Calculated properties

Q: What does DFT (r2SCAN) give for cubic AgIr2S4 [Fd-3m]?
A: The mean Bader basin volume (Ag) is 21.6 Å³, the mean Bader basin volume (Ir) is 15.9 Å³ and the mean Bader basin volume (S) is 19.1 Å³.

Q: What does DFT (r2SCAN) give for Ca3W3N5 [P-1]?
A: The mean Bader basin volume (Ca) is 13.0 Å³, the mean Bader basin volume (W) is 15.9 Å³ and the mean Bader basin volume (N) is 15.5 Å³.

Task: estimate the DFT (r2SCAN) result for monoclinic Bi2Te2O7 [C2/m].
Answer: mean Bader basin volume (Bi) 21.3 Å³, mean Bader basin volume (Te) 18.0 Å³ and mean Bader basin volume (O) 15.2 Å³

Task: estimate the DFT (r2SCAN) result for SrZnGa2Sn [Imm2].
Answer: mean Bader basin volume (Sr) 20.1 Å³, mean Bader basin volume (Zn) 19.7 Å³, mean Bader basin volume (Ga) 22.9 Å³ and mean Bader basin volume (Sn) 28.1 Å³

Q: What does DFT (r2SCAN) give for monoclinic Pd2AuGa8 [C2/m]?
A: The mean Bader basin volume (Pd) is 18.9 Å³, the mean Bader basin volume (Au) is 22.2 Å³ and the mean Bader basin volume (Ga) is 15.1 Å³.

Task: estimate the DFT (r2SCAN) result for tetragonal La2MgAu4Ga3 [P-4m2].
Answer: mean Bader basin volume (La) 22.9 Å³, mean Bader basin volume (Mg) 6.5 Å³, mean Bader basin volume (Au) 27.8 Å³ and mean Bader basin volume (Ga) 16.5 Å³

Task: estimate the r²SCAN+rVV10 result for orthorhombic AcAsS3 [Pna21].
Answer: mean Bader basin volume (Ac) 24.4 Å³, mean Bader basin volume (As) 16.4 Å³ and mean Bader basin volume (S) 27.5 Å³

Task: estimate the DFT (r2SCAN) result for tetragonal RhGaAl [I4mm].
Answer: mean Bader basin volume (Rh) 21.2 Å³, mean Bader basin volume (Ga) 14.4 Å³ and mean Bader basin volume (Al) 6.4 Å³

Task: estimate the r²SCAN+rVV10 result for monoclinic C6H10O5 [C2].
Answer: mean Bader basin volume (C) 6.6 Å³, mean Bader basin volume (H) 4.7 Å³ and mean Bader basin volume (O) 15.2 Å³

Task: estimate the DFT (r2SCAN) result for La3Al2Ge4 [C2/m].
Answer: mean Bader basin volume (La) 23.7 Å³, mean Bader basin volume (Al) 12.1 Å³ and mean Bader basin volume (Ge) 28.7 Å³

Q: What does r²SCAN+rVV10 give for monoclinic CdSnAsP [Cc]?
A: The mean Bader basin volume (Cd) is 22.5 Å³, the mean Bader basin volume (Sn) is 23.7 Å³, the mean Bader basin volume (As) is 31.2 Å³ and the mean Bader basin volume (P) is 28.8 Å³.

Task: estimate the DFT (r2SCAN) result for rhombohedral Ba2CaB6O12 [R-3c].
Answer: mean Bader basin volume (Ba) 24.5 Å³, mean Bader basin volume (Ca) 12.3 Å³, mean Bader basin volume (B) 1.6 Å³ and mean Bader basin volume (O) 16.0 Å³

Q: What does DFT (r2SCAN) give for monoclinic Ba2Ni2Al [C2/c]?
A: The mean Bader basin volume (Ba) is 29.4 Å³, the mean Bader basin volume (Ni) is 26.8 Å³ and the mean Bader basin volume (Al) is 18.4 Å³.

Task: estimate the DFT (r2SCAN) result for orthorhombic ScIrZn [Cmcm].
Answer: mean Bader basin volume (Sc) 10.8 Å³, mean Bader basin volume (Ir) 25.5 Å³ and mean Bader basin volume (Zn) 13.8 Å³

Q: What does r²SCAN+rVV10 give for C12H16CdK2N12O16 [C2/m]?
A: The mean Bader basin volume (K) is 19.9 Å³, the mean Bader basin volume (Cd) is 14.6 Å³, the mean Bader basin volume (C) is 3.8 Å³, the mean Bader basin volume (O) is 17.1 Å³, the mean Bader basin volume (N) is 12.6 Å³ and the mean Bader basin volume (H) is 1.9 Å³.

Task: estimate the DFT (r2SCAN) result for rhombohedral Tl2MgSnO6 [R3].
Answer: mean Bader basin volume (Tl) 16.0 Å³, mean Bader basin volume (Mg) 4.7 Å³, mean Bader basin volume (Sn) 9.9 Å³ and mean Bader basin volume (O) 13.0 Å³

Q: What does DFT (r2SCAN) give for Sc4AgZn3 [R-3m]?
A: The mean Bader basin volume (Sc) is 12.3 Å³, the mean Bader basin volume (Ag) is 27.7 Å³ and the mean Bader basin volume (Zn) is 24.7 Å³.

Task: estimate the DFT (r2SCAN) result for monoclinic Ag3IrBr2F6 [C2/m].
Answer: mean Bader basin volume (Ag) 20.1 Å³, mean Bader basin volume (Ir) 11.6 Å³, mean Bader basin volume (Br) 29.6 Å³ and mean Bader basin volume (F) 13.8 Å³

Task: estimate the DFT (r2SCAN) result for Sr2ThF8 [I4/mmm].
Answer: mean Bader basin volume (Sr) 16.8 Å³, mean Bader basin volume (Th) 17.2 Å³ and mean Bader basin volume (F) 16.2 Å³

Q: What does DFT (r2SCAN) give for tetragonal TlSr2Al2F11 [I4/mmm]?
A: The mean Bader basin volume (Tl) is 30.4 Å³, the mean Bader basin volume (Sr) is 16.0 Å³, the mean Bader basin volume (Al) is 3.0 Å³ and the mean Bader basin volume (F) is 14.1 Å³.

Q: What does DFT (r2SCAN) give for tetragonal Fr3PtO4 [I4/mmm]?
A: The mean Bader basin volume (Fr) is 37.0 Å³, the mean Bader basin volume (Pt) is 20.3 Å³ and the mean Bader basin volume (O) is 16.2 Å³.

Q: What does r²SCAN+U+rVV10 give for rhombohedral MnTeF2 [R-3m]?
A: The mean Bader basin volume (Mn) is 10.4 Å³, the mean Bader basin volume (Te) is 39.5 Å³ and the mean Bader basin volume (F) is 16.1 Å³.

Task: estimate the DFT (r2SCAN) result for Mg3InGa [P21/m].
Answer: mean Bader basin volume (Mg) 8.8 Å³, mean Bader basin volume (In) 42.7 Å³ and mean Bader basin volume (Ga) 36.5 Å³

Q: What does DFT (r2SCAN) give for orthorhombic Y2Fe3Ga9 [Cmcm]?
A: The mean Bader basin volume (Y) is 15.3 Å³, the mean Bader basin volume (Fe) is 14.3 Å³ and the mean Bader basin volume (Ga) is 17.0 Å³.

Q: What does DFT (r2SCAN) give for Sc4CoAl3 [P4/mmm]?
A: The mean Bader basin volume (Sc) is 12.1 Å³, the mean Bader basin volume (Co) is 22.1 Å³ and the mean Bader basin volume (Al) is 25.5 Å³.

Q: What does DFT (r2SCAN) give for monoclinic Co6Zn5Ge [P2/m]?
A: The mean Bader basin volume (Co) is 12.1 Å³, the mean Bader basin volume (Zn) is 11.9 Å³ and the mean Bader basin volume (Ge) is 14.7 Å³.

Q: What does DFT (r2SCAN) give for rhombohedral Sc4Pd3Ga [R-3m]?
A: The mean Bader basin volume (Sc) is 11.2 Å³, the mean Bader basin volume (Pd) is 25.6 Å³ and the mean Bader basin volume (Ga) is 23.6 Å³.

Q: What does r²SCAN+rVV10 give for CsH2Br3 [C2/c]?
A: The mean Bader basin volume (Cs) is 38.3 Å³, the mean Bader basin volume (H) is 4.2 Å³ and the mean Bader basin volume (Br) is 38.7 Å³.

Task: estimate the DFT (r2SCAN) result for HfTiCoIr [F-43m].
Answer: mean Bader basin volume (Hf) 12.6 Å³, mean Bader basin volume (Ti) 9.8 Å³, mean Bader basin volume (Co) 15.2 Å³ and mean Bader basin volume (Ir) 24.8 Å³

Task: estimate the DFT (r2SCAN) result for cubic Cu7Ag [Fm-3m].
Answer: mean Bader basin volume (Cu) 11.9 Å³ and mean Bader basin volume (Ag) 14.9 Å³

Task: estimate the DFT (r2SCAN) result for trigonal Hf3Mn8Al [P3m1].
Answer: mean Bader basin volume (Hf) 15.3 Å³, mean Bader basin volume (Mn) 15.3 Å³ and mean Bader basin volume (Al) 14.6 Å³

Task: estimate the r²SCAN+U result for triclinic MgMo2O2(PO4)2 [P1].
Answer: mean Bader basin volume (Mg) 5.2 Å³, mean Bader basin volume (Mo) 11.0 Å³, mean Bader basin volume (P) 2.8 Å³ and mean Bader basin volume (O) 15.4 Å³